Calculated properties

1. one molybdenum adatom on a 1×1 commensurate iridium overlayer two atomic layers thick on Ru(0001): RPBE (remark: not checked against measurements; the added element's arrangement is assumed) hopping diffusion barrier in the easiest direction 0.605 eV
2. single Ru adatom on Cu(111) with Mo in a quarter of its top layer: PBEsol (remark: not checked against measurements; the adatom is metastable, as it's lower once it enters or rearranges the surface; it may sink or react before it hops; the added element's arrangement is assumed) hopping diffusion barrier in the easiest direction 0.786 eV, barrier for exchange with a surface atom 0.721 eV
3. a single Ru adatom on Mo(110) with Cr in a quarter of its top layer: r2SCAN+rVV10 (remark: not checked against measurements; the added element's arrangement is assumed) hopping diffusion barrier in the easiest direction 0.674 eV, barrier for exchange with a surface atom 2.127 eV